Computed values

Compound, Symmetry, Case, Method, Calculated band-gap energy [eV], experimental value
Li2Mg4CoAu, R-3m, -2.4% axial strain in the [0001] direction, r²SCAN, 0.00, -
calcite-type ZnCO3, -, -, TASK, 5.26, -
TiO2, I4_1/amd, same cell size and shape as HfO2, MS2, 2.19, "unstrained TiO2 (rutile, P42/mnm): band gap = 3.0 eV"
GaAlN2, P3m1, "(10-10)-plane biaxial strain: -2.4%, cell clamped out of plane", LDA, 2.89, -